Computed values

According to DFT-PBEsol, Cu3Au-type Pt3Sn has a compression modulus of 231 GPa. At the SevenNet-0 (machine-learned potential) level, Tl3CO3F (P6_3/m) shows a compression modulus of 17 GPa. According to DFT-PBEsol, MoZr2Ta2P5 (P-6m2) has a compression modulus of 181 GPa. At the PET-OMat-S (machine-learned potential) level, KInMoWO8 (P3m1) shows a compression modulus of 31 GPa.